Simulation summary

Ru(EtCp) adsorbed on Ru(10-15) | rev-vdW-DF2 | total net Bader charge summed over the adsorbate atoms: -0.21 e | ΔWF on adsorption, 1.35 nm² per adsorbate: -0.82 eV | upper end of the adsorbate's harmonic vibrational spectrum: 3107 cm^-1
Cl* on Rh(111) with 15.9 pre-adsorbed Si* per nm², 1.01 nm² of surface per periodic cell | rev-vdW-DF2 | total net Bader charge summed over the adsorbate atoms: -0.71 e | change in surface work function after adsorption: 0.01 eV | upper end of the adsorbate's harmonic vibrational spectrum: 297 cm^-1
HCOOH(ads) on Mo(110) precovered with cyclopentadienyl (Cp) groups at 2.3 per nm², 1.75 nm² of surface per periodic cell | rev-vdW-DF2 | total net Bader charge summed over the adsorbate atoms: -0.95 e | change in surface work function after adsorption: 0.10 eV | upper end of the adsorbate's harmonic vibrational spectrum: 3553 cm^-1
WCl6 adsorbed at the fluorinated (0001) face of α-Al2O3, 15.3 bridging F per square nanometre, adsorbed without dissociation, 0.73/nm² | r2SCAN+rVV10 | q_ads (Bader, net): 0.02 e | adsorption-induced change in vacuum level, ΔE_vac: 0.02 eV